Simulation summary

- IrSi [Pnma], diffusion of interstitial argon, on the way Ar takes a site of Si and pushes that atom out, at the highest saddle for diffusion within the (001) plane, Ar next to 3 Ir and 3 Si, host Ir/Si displaced off the lattice sites: r2SCAN meta-GGA QTAIM atomic charge q(Ar) -0.14 e, Ar Bader volume 14.0 Å³
- amorphous As2Se3, one Ar atom, at one cell's lowest site, centred 2.85 Å from the nearest atom of the undisturbed glass, closest contact Ar to As 3.40 Å, at rest: r2SCAN+rVV10 (remark: a learned potential made the glass) net charge on the Ar atom by Bader partitioning -0.04 e, largest single-atom displacement of the glass network 0.74 angstrom, distortion energy of the glass matrix 0.09 eV
- TiSi2 [Cmcm], diffusion of interstitial argon, on the way Ar takes a site of Si and pushes that atom out, at the highest saddle for diffusion along [001], Ar next to 2 Ti and 8 Si, host Si displaced off the lattice sites: r2SCAN meta-GGA QTAIM atomic charge q(Ar) -0.27 e, Ar Bader volume 15.1 Å³